First-principles data

We ran r²SCAN on In3GeO6 in Cmc21 (remark: metallic, and in good metals electrons carry most of the heat) and found that its electronic heat conductivity λ<sub>e</sub> at room temperature by the Wiedemann–Franz–Lorenz law is 23 W m⁻¹ K⁻¹, its Pugh's ratio B/G is 3.14, its longitudinal wave speed c<sub>L</sub> is 5.57 km/s, its transverse elastic wave velocity v<sub>t</sub> is 2.63 km/s, its Debye sound velocity v<sub>D</sub> is 2.96 km/s, its Debye temperature θ<sub>D</sub> is 376 K and its minimum lattice thermal conductivity is 1.1 W m⁻¹ K⁻¹.

We ran r²SCAN on Pt2B in Pnnm (remark: metallic, and in good metals electrons carry most of the heat) and found that its electronic thermal conductivity at room temperature from the Wiedemann–Franz law (PBEsol) is 57 W m⁻¹ K⁻¹, its Pugh's ratio B/G is 3.83, its longitudinal wave speed c<sub>L</sub> is 4.37 km/s, its transverse elastic wave velocity v<sub>t</sub> is 1.93 km/s, its Debye sound velocity v<sub>D</sub> is 2.17 km/s, its Debye temperature θ<sub>D</sub> is 275 K and its minimum lattice thermal conductivity is 0.82 W m⁻¹ K⁻¹.

We ran r²SCAN on W4Mo3 in I4/mmm (remark: metallic, and in good metals electrons carry most of the heat) and found that its electronic heat conductivity λ<sub>e</sub> at room temperature by the Wiedemann–Franz–Lorenz law is 120 W m⁻¹ K⁻¹, its Pugh's ratio B/G is 2.04, its longitudinal wave speed c<sub>L</sub> is 5.68 km/s, its transverse elastic wave velocity v<sub>t</sub> is 3.09 km/s, its Debye sound velocity v<sub>D</sub> is 3.45 km/s, its Debye temperature θ<sub>D</sub> is 409 K and its minimum lattice thermal conductivity is 1.0 W m⁻¹ K⁻¹.

When Ta<sub>3</sub>Ga<sub>2</sub> in P4/mbm, No. 127 is calculated with r²SCAN (remark: metallic, and in good metals electrons carry most of the heat), the electronic heat conductivity λ<sub>e</sub> at room temperature by the Wiedemann–Franz–Lorenz law is 42 W m⁻¹ K⁻¹, the Pugh's ratio B/G is 1.68, the longitudinal wave speed c<sub>L</sub> is 5.11 km/s, the transverse elastic wave velocity v<sub>t</sub> is 2.95 km/s, the Debye sound velocity v<sub>D</sub> is 3.27 km/s, the Debye temperature θ<sub>D</sub> is 383 K and the minimum lattice thermal conductivity is 0.95 W m⁻¹ K⁻¹.

When SrCu in P6<sub>3</sub>/mmc, No. 194 is calculated with r2SCAN+rVV10 (remark: metallic, and in good metals electrons carry most of the heat), the electronic thermal conductivity at room temperature from the Wiedemann–Franz law (PBEsol) is 58 W m⁻¹ K⁻¹, the Pugh's ratio B/G is 2.35, the longitudinal wave speed c<sub>L</sub> is 3.17 km/s, the transverse elastic wave velocity v<sub>t</sub> is 1.65 km/s, the Debye sound velocity v<sub>D</sub> is 1.85 km/s, the Debye temperature θ<sub>D</sub> is 176 K and the minimum lattice thermal conductivity is 0.37 W m⁻¹ K⁻¹.

We ran r²SCAN on tetragonal LaC<sub>2</sub> (remark: metallic, and in good metals electrons carry most of the heat) and found that its electronic heat conductivity λ<sub>e</sub> at room temperature by the Wiedemann–Franz–Lorenz law is 45 W m⁻¹ K⁻¹, its Pugh's ratio B/G is 2.51, its longitudinal wave speed c<sub>L</sub> is 5.30 km/s, its transverse elastic wave velocity v<sub>t</sub> is 2.71 km/s, its Debye sound velocity v<sub>D</sub> is 3.03 km/s, its Debye temperature θ<sub>D</sub> is 350 K and its minimum lattice thermal conductivity is 0.90 W m⁻¹ K⁻¹.

When Rh<sub>4</sub>Zn<sub>3</sub>Sb in I4/mmm, No. 139 is calculated with r²SCAN (remark: metallic, and in good metals electrons carry most of the heat), the electronic heat conductivity λ<sub>e</sub> at room temperature by the Wiedemann–Franz–Lorenz law is 160 W m⁻¹ K⁻¹, the Pugh's ratio B/G is 2.28, the longitudinal wave speed c<sub>L</sub> is 5.35 km/s, the transverse elastic wave velocity v<sub>t</sub> is 2.81 km/s, the Debye sound velocity v<sub>D</sub> is 3.14 km/s, the Debye temperature θ<sub>D</sub> is 387 K and the minimum lattice thermal conductivity is 1.0 W m⁻¹ K⁻¹.

We ran r2SCAN+rVV10 on La<sub>2</sub>AsTe in R-3m, No. 166 (remark: metallic, and in good metals electrons carry most of the heat) and found that its κ<sub>e</sub> at room temperature (Wiedemann–Franz, r2SCAN) is 25 W m⁻¹ K⁻¹, its Pugh's ratio B/G is 1.80, its longitudinal wave speed c<sub>L</sub> is 4.25 km/s, its transverse elastic wave velocity v<sub>t</sub> is 2.40 km/s, its Debye sound velocity v<sub>D</sub> is 2.67 km/s, its Debye temperature θ<sub>D</sub> is 252 K and its minimum lattice thermal conductivity is 0.51 W m⁻¹ K⁻¹.

We ran r²SCAN on PtAlSn in F-43m (remark: metallic, and in good metals electrons carry most of the heat) and found that its electronic heat conductivity λ<sub>e</sub> at room temperature by the Wiedemann–Franz–Lorenz law is 84 W m⁻¹ K⁻¹, its Pugh's ratio B/G is 3.50, its longitudinal wave speed c<sub>L</sub> is 4.36 km/s, its transverse elastic wave velocity v<sub>t</sub> is 1.98 km/s, its Debye sound velocity v<sub>D</sub> is 2.24 km/s, its Debye temperature θ<sub>D</sub> is 247 K and its minimum lattice thermal conductivity is 0.64 W m⁻¹ K⁻¹.

We ran r²SCAN on BaCuGa3 in I4mm (remark: metallic, and in good metals electrons carry most of the heat) and found that its electronic heat conductivity λ<sub>e</sub> at room temperature by the Wiedemann–Franz–Lorenz law is 31 W m⁻¹ K⁻¹, its Pugh's ratio B/G is 1.64, its longitudinal wave speed c<sub>L</sub> is 4.06 km/s, its transverse elastic wave velocity v<sub>t</sub> is 2.35 km/s, its Debye sound velocity v<sub>D</sub> is 2.61 km/s, its Debye temperature θ<sub>D</sub> is 280 K and its minimum lattice thermal conductivity is 0.63 W m⁻¹ K⁻¹.

We ran r²SCAN on HfZr<sub>5</sub>C<sub>6</sub> in C2/m, No. 12 (remark: metallic, and in good metals electrons carry most of the heat) and found that its electronic heat conductivity λ<sub>e</sub> at room temperature by the Wiedemann–Franz–Lorenz law is 42 W m⁻¹ K⁻¹, its Pugh's ratio B/G is 1.33, its longitudinal wave speed c<sub>L</sub> is 7.86 km/s, its transverse elastic wave velocity v<sub>t</sub> is 4.81 km/s, its Debye sound velocity v<sub>D</sub> is 5.32 km/s, its Debye temperature θ<sub>D</sub> is 673 K and its minimum lattice thermal conductivity is 1.8 W m⁻¹ K⁻¹.

We ran r²SCAN on RhCu<sub>7</sub> in Fm-3m, No. 225 (remark: metallic, and in good metals electrons carry most of the heat) and found that its electronic heat conductivity λ<sub>e</sub> at room temperature by the Wiedemann–Franz–Lorenz law is 120 W m⁻¹ K⁻¹, its Pugh's ratio B/G is 3.11, its longitudinal wave speed c<sub>L</sub> is 5.11 km/s, its transverse elastic wave velocity v<sub>t</sub> is 2.42 km/s, its Debye sound velocity v<sub>D</sub> is 2.72 km/s, its Debye temperature θ<sub>D</sub> is 356 K and its minimum lattice thermal conductivity is 1.1 W m⁻¹ K⁻¹.

We ran r²SCAN on Zr2CuAs4 in P-4m2 (remark: metallic, and in good metals electrons carry most of the heat) and found that its electronic heat conductivity λ<sub>e</sub> at room temperature by the Wiedemann–Franz–Lorenz law is 40 W m⁻¹ K⁻¹, its Pugh's ratio B/G is 1.92, its longitudinal wave speed c<sub>L</sub> is 5.26 km/s, its transverse elastic wave velocity v<sub>t</sub> is 2.92 km/s, its Debye sound velocity v<sub>D</sub> is 3.25 km/s, its Debye temperature θ<sub>D</sub> is 365 K and its minimum lattice thermal conductivity is 0.88 W m⁻¹ K⁻¹.

We ran r²SCAN on CaAuGa<sub>6</sub> in P4/mmm, No. 123 (remark: metallic, and in good metals electrons carry most of the heat) and found that its electronic thermal conductivity at room temperature from the Wiedemann–Franz law (PBEsol) is 31 W m⁻¹ K⁻¹, its Pugh's ratio B/G is 5.39, its longitudinal wave speed c<sub>L</sub> is 3.49 km/s, its transverse elastic wave velocity v<sub>t</sub> is 1.35 km/s, its Debye sound velocity v<sub>D</sub> is 1.53 km/s, its Debye temperature θ<sub>D</sub> is 169 K and its minimum lattice thermal conductivity is 0.48 W m⁻¹ K⁻¹.

We ran r²SCAN on BaCu2Si in P63/mmc (remark: metallic, and in good metals electrons carry most of the heat) and found that its electronic heat conductivity λ<sub>e</sub> at room temperature by the Wiedemann–Franz–Lorenz law is 31 W m⁻¹ K⁻¹, its Pugh's ratio B/G is 2.36, its longitudinal wave speed c<sub>L</sub> is 4.22 km/s, its transverse elastic wave velocity v<sub>t</sub> is 2.19 km/s, its Debye sound velocity v<sub>D</sub> is 2.45 km/s, its Debye temperature θ<sub>D</sub> is 264 K and its minimum lattice thermal conductivity is 0.62 W m⁻¹ K⁻¹.

We ran r²SCAN on CaZrIr<sub>2</sub>Al in I-4m2, No. 119 (remark: metallic, and in good metals electrons carry most of the heat) and found that its electronic heat conductivity λ<sub>e</sub> at room temperature by the Wiedemann–Franz–Lorenz law is 22 W m⁻¹ K⁻¹, its Pugh's ratio B/G is 3.71, its longitudinal wave speed c<sub>L</sub> is 4.40 km/s, its transverse elastic wave velocity v<sub>t</sub> is 1.96 km/s, its Debye sound velocity v<sub>D</sub> is 2.21 km/s, its Debye temperature θ<sub>D</sub> is 241 K and its minimum lattice thermal conductivity is 0.62 W m⁻¹ K⁻¹.